Computed values

1. CaIrO3 (R-3), (0001) surface, 19.4 Å film: optB88-vdW E_vac − E_F 4.80 eV
2. Cr₂CuAgSbS₆ (C2, monoclinic): MACE-MPA-0 (machine-learned potential) atomic volume 22.1 Å³ per atom
3. Rb₄HCl₂Br (P2/m, monoclinic), neutral vacancy on the Cl sublattice (site 1 of 2), 32-atom simulation cell: DFT (PBEsol) M_tot per cell 1 μ_B, highest spin moment of any atom 0.023 μ_B
4. ZrTiNi4Te6 (Pm): DFT-LDA average DOS within approximately ±0.4 eV of the Fermi level 0.806 states/eV per atom